## Co3Ga2Mn (P-3m1)
r2SCAN results
DOS at EF: 0.59 per eV per atom

## Fe6Zn2Ga (C2/m)
r2SCAN results
DOS at EF: 0.50 per eV per atom

## CrAu14Sb (Amm2)
r2SCAN results
DOS at EF: 0.29 per eV per atom

## AsBa2Pd8 (Amm2)
r2SCAN results
DOS at EF: 0.46 per eV per atom

## C3TaTi5 (C2/m)
r2SCAN results
DOS at EF: 0.53 per eV per atom

## PPdYb (I4_1md)
r2SCAN results
DOS at EF: 1.14 per eV per atom

## NaMn3Br8 (C2/m)
r2SCAN+U+rVV10 results
DOS at EF: 0.48 per eV per atom

## AgCaFeP (P4/nmm)
r2SCAN results
DOS at EF: 0.41 per eV per atom

## CoMn2Mo (Fm-3m)
r2SCAN results
DOS at EF: 0.42 per eV per atom

## HfNi2Pd2Sb4Zr2 (Pm)
r2SCAN results
DOS at EF: 0.27 per eV per atom

## NbRuSi2Y2 (P-4m2)
r2SCAN results
DOS at EF: 0.57 per eV per atom

## B6FeMg2 (Pbam)
r2SCAN results
DOS at EF: 0.20 per eV per atom

## Fe2Ni6V (C2/m)
r2SCAN results
DOS at EF: 0.76 per eV per atom

## HfZr8 (P6/mmm)
r2SCAN results
DOS at EF: 0.78 per eV per atom

## Y3Cu4Zn4 (Immm)
r2SCAN results
DOS at EF: 0.61 per eV per atom

## C3PSc6 (P2_1/m)
r2SCAN results
DOS at EF: 0.40 per eV per atom

## Ba6In3Zn (P2_1/m)
r2SCAN results
DOS at EF: 0.57 per eV per atom

## Ge3La2Pt4Sc (P-4m2)
r2SCAN results
DOS at EF: 0.78 per eV per atom

## NiSc3Zn (Cmcm)
r2SCAN results
DOS at EF: 0.70 per eV per atom

## AuCo2Ti2 (P4/mbm)
r2SCAN results
DOS at EF: 0.60 per eV per atom

## Ca13Pd2 (P-1)
r2SCAN results
DOS at EF: 0.93 per eV per atom

## Ba8Ge2Sn (C2/m)
r2SCAN results
DOS at EF: 0.38 per eV per atom

## FeNbSi (Pnma)
r2SCAN results
DOS at EF: 0.59 per eV per atom

## Pd4Zn3Zr (R-3m)
r2SCAN results
DOS at EF: 0.41 per eV per atom

## Mg4IrPt3 (P4/mmm)
r2SCAN results
DOS at EF: 0.30 per eV per atom

## IrPtTi2 (P4/mmm)
r2SCAN results
DOS at EF: 0.75 per eV per atom

## AmScSe3 (Cmcm)
r2SCAN results
DOS at EF: 0.56 per eV per atom

## CuPt2Si4 (R-3m)
r2SCAN results
DOS at EF: 0.32 per eV per atom

## BaCuGe2Mg (I-4m2)
r2SCAN results
DOS at EF: 0.28 per eV per atom

## La2P3Y (I4/mmm)
r2SCAN+rVV10 results
DOS at EF: 0.038 per eV per atom

## InSc2Zn5 (Cmcm)
r2SCAN results
DOS at EF: 0.49 per eV per atom

## Zr6Co5Ru (Cmmm)
r2SCAN results
DOS at EF: 0.54 per eV per atom